Computed values

1. Ce-doped tetragonal Hf₀.₅Zr₀.₅O₂ (P42/nmc) with 18.8% of the cation sites substituted, no applied stress, one SQS realization with cell contents Hf₁₃Zr₁₃Ce₆O₆₄: DFT-HSE06 (remark: not checked against measurements; the tetragonal cell is distorted, and is tetragonal only on average) calculated E_gap (counting any defect levels) 3.95 eV
2. wurtzite Al0.67Sc0.33N with Ge on 6.25% of the cation sites and compensating vacancies on 2.08% of the cation sites, stress-free, one quasi-random Al28Sc16Ge3N48 cell: HSE06 on r2SCAN+rVV10 geometries (remark: this method missed its lab check) calculated E_gap (counting any defect levels) 3.79 eV
3. wurtzite AlN with 33.3% Zn and 16.7% V on the cation sublattice, stress-free, single Al₂₄Zn₁₆V₈N₄₈ special quasirandom structure, collective polarization reversal through the hexagonal-BN-like intermediate: HSE06 on r2SCAN+rVV10 geometries calculated E_gap (at the transition state) 1.20 eV
4. MgO:Be (rock salt, 1 Be_Mg in 16 f.u.), coherently strained (111) film, biaxial ε_∥ = 0%, R3m symmetry: DFT (LDA) (remark: not checked against measurements) calculated E_gap 4.93 eV
5. polar Pca2₁ Hf₀.₅Zr₀.₅O₂ containing Fe on 6.25% of cation sites together with compensating O-site vacancies on 1.56% of O sites, zero stress, single Hf₁₅Zr₁₅Fe₂O₆₃ SQS, homogeneous polarization switching via Pbcm, O ions crossing the cation planes: HSE06 on r2SCAN+rVV10 geometries calculated E_gap (at the transition state) 3.70 eV
6. polar orthorhombic (Pca21) Hf0.5Zr0.5O2 with Gd on 12.5% of the cation sites and compensating vacancies on 3.12% of the O sites, stress-free, one quasi-random Hf14Zr14Gd4O62 cell, lowest unconstrained path found for polarization reversal in 32 formula units: HSE06 on r2SCAN+rVV10 geometries (remark: 4f levels left out) calculated E_gap (at the transition state) 4.97 eV
7. titanium-doped ZrO₂ in the polar Pca2_1 phase, Ti on 6.25% of cation sites, coherent with the (001) plane of the polar phase at -1% biaxial strain, in its own most stable orientation, one SQS supercell (Zr₃₀Ti₂O₆₄): HSE06 on r2SCAN+rVV10 geometries (remark: not checked against measurements) calculated E_gap (counting any defect levels) 4.71 eV
8. antiparallel bilayer of ZrS2 on H-MoTe2 in AbA CbA stacking, stacking listed bottom to top, anions in uppercase, layers strained to a common in-plane lattice constant: HSE06 on r2SCAN+rVV10 geometries (remark: not checked against measurements) calculated E_gap 0.23 eV
9. antipolar orthorhombic Hf₀.₅Zr₀.₅O₂ (space group Pbca) in which yttrium and titanium substitute for 12.5% and 6.25% of the cations, respectively, and 3.12% of the oxygen sites are left empty to compensate, no applied stress, one SQS realization with cell contents Hf₁₃Zr₁₃Y₄Ti₂O₆₂: HSE06 on r2SCAN+rVV10 geometries (remark: not checked against measurements) calculated E_gap (counting any defect levels) 4.44 eV
10. cubic (zinc blende) AlN with 18.8 cation% substitutional Zn and compensating N vacancies (6.25% of N sites), no applied stress, one SQS realization with cell contents Al₃₉Zn₉N₄₅: HSE06 on r2SCAN+rVV10 geometries (remark: this method missed its lab check) calculated E_gap (counting any defect levels) 2.15 eV
11. boron-doped wurtzite AlN (16.7% of cation sites), no applied stress, one SQS realization with cell contents Al₄₀B₈N₄₈: DFT-HSE06 (remark: this method missed its lab check) calculated E_gap (counting any defect levels) 5.75 eV
12. monoclinic (P21/c) HfO2 with Ca on 3.12% of the cation sites and compensating vacancies on 1.56% of the O sites, clamped to the polar phase's (001) plane at +3% biaxial strain, in its own lowest orientation, one quasi-random Hf31CaO63 cell: DFT-r2SCAN (remark: not checked against measurements) calculated E_gap (counting any defect levels) 4.40 eV